Zn(C2H5)* + RuCl4* → Zn(C2H5)Cl* + RuCl3* on Ru(0001)
functional: r²SCAN+rVV10//rev-vdW-DF2
remark: the same calculation in rev-vdW-DF2 missed its lab check; DFT didn't follow the whole path; a reactant or product has no intact minimum
E_a relative to separately adsorbed reactants: 3.11 eV